Computed values

Within transition-state theory on optB88-vdW//r2SCAN+rVV10 (no better than guessing on published processes), the initial uptake of pentakis(dimethylamido)tantalum after the inhibitor (dimethylamino)trimethylsilane (100 Pa; a full layer wherever it stays) on clean Cu(111) vs. SiOCH modelled as methylated a-SiO2 with 2.8 Si-CH3/nm² and 1.4 OH/nm² (precursor at 10 Pa) (remark: r2SCAN+rVV10 missed its lab check on sticking probabilities; first steps on ideal surfaces, not a film's selectivity; one patch of a glass that a learned potential made; the slab may have a lower form; this approach missed its lab check on selectivity; uptake on Cu(111) may be too high) is found to have an orders of magnitude by which uptake on Cu(111) is faster than on SiOCH at 150 °C of 3.8, an orders of magnitude by which uptake on Cu(111) is faster than on SiOCH at 250 °C of 4.1 and an orders of magnitude by which uptake on Cu(111) is faster than on SiOCH at 350 °C of 4.0.